First-principles data

1. AuSi [C2/m]: DFT (r2SCAN) mean Bader basin volume (Au) 23.5 Å³, mean Bader basin volume (Si) 14.6 Å³